Calculated properties

Formula	Space group	System	Theory	Remark	Isotropic ²⁹Si hyperfine coupling a [MHz]	Axial ²⁹Si hyperfine coupling b (A∥ = a + 2b) [MHz]
diamond cubic Si	Fd-3m	B(i) defect, charge 0, spin 1/2, about Cs symmetry, nucleus: Si with 1 B at 1.98 Å and 3 Si at 2.36 to 2.52 Å, part of the defect, 1.98 Å from the atom with the most spin	hybrid DFT (HSE06)	this charge is never the stable one; the isotropic part lacks core polarization	-29.3	-11.8